Simulation summary

DFT (LDA) gives RePd2Co (I4/mmm) a bulk elastic modulus of 303 GPa.

PBEsol+DMFT predicts that MnIn2SnO6 (R3) (+3% biaxial strain in the (10-10) plane, other dimensions held) has a largest persistent d-electron local moment in the paramagnet of 4.867 μ_B and a largest instantaneous d-shell magnetic moment of 4.880 μ_B.

r2SCAN+SOC predicts that LaPdZn (Pnma) (+2% uniaxial strain along [001], other dimensions held) has a DOS within ~0.4 eV of EF of 0.627 states/eV per atom.

AM05 predicts that V2InC (P63/mmc) (remark: doubtful: it includes the strain energy of another functional's geometry) has an E_f of -0.4 eV per atom.

SCAN predicts that CoAgAl2 (Fm-3m) has a DOS within ~0.2 eV of EF of 0.573 states/eV per atom and a Fermi velocity averaged over the Fermi surface of 5.228 10⁵ m/s.

MACE-MPA-0 (machine-learned potential) predicts that Nb2Fe2In (P4/mbm) has an elastic stiffness constant C44 of 76.07 GPa, a Poisson's ratio (Hill) of 0.315, a polycrystalline P-wave velocity of 5.011 km/s, a transverse acoustic velocity vT in polycrystalline form of 2.604 km/s and an elastic-constant Debye temperature TD of 348.0 K.

DFT (LDA) predicts that NbMnNi2 (I4/mmm) (spins 120° spiral) has a net magnetic moment μ of 0.0 μB per atom.

r2SCAN+D3(BJ)-ATM predicts that Pd8Sn3 (C2/m) (+4.5% uniaxial strain along [100]) has a strain energy Es of 6.772 meV per atom and a uniaxial tensile stress (negative in compression) of 3.090 GPa.

DFT-HSE06 predicts that Ba2Cd2As2O (I4/mmm) (remark: doubtful: it includes the strain energy of another functional's geometry) has an E_f of -1.1 eV per atom.

DFT-r2SCAN predicts that HfTaZr2Ge2 (P4mm) has a bulk elastic modulus of 139 GPa.

DFT-PBEsol gives GaAl7Sb2As6 (Pm) an average volume per atom of 24 Å^3/atom.

rSCAN predicts that C6H8I2N2Ni (P2/c) (remark: doubtful) has a directionally averaged hole effective mass (harmonic mean) of 4.085 m_0.

DFT-r2SCAN gives Pt5NiGe3 (Amm2) (at 3 GPa) a unit-cell parameter a of 3.554 Å, a lattice parameter b of 11.46 Å, a cell length c of 6.501 Å, a mass density of 15.70 g/cc, an avg. NN distance rNN of 2.444 Å and a minimum distance from Ge to its nearest neighbors of 2.373 Å.

SevenNet-0 (machine-learned potential) gives LaRuSi2 (Cmcm) an average volume per atom of 19 Å^3/atom.

DFT-PBEsol gives ScAlO3 (R-3c) a lowest zone-centre optic mode frequency (negative when imaginary) of -202.7 cm^-1, a one-third of the trace of the high-frequency dielectric tensor of 4.617, a zero-frequency electronic refractive index (directional average) of 2.149 and a birefringence (ne − no) of -0.087.

PET-OMat-S (machine-learned potential) gives V2Pt3 (Cmcm) (on the lattice of V2Ni3) an arithmetic mean of the Voigt and Reuss shear moduli of 230.0 GPa, a VRH Young's modulus of 618.0 GPa, a Poisson's ratio (Hill) of 0.343, a polycrystalline P-wave velocity of 7.031 km/s, a transverse acoustic velocity vT in polycrystalline form of 3.433 km/s and an elastic-constant Debye temperature TD of 505.9 K.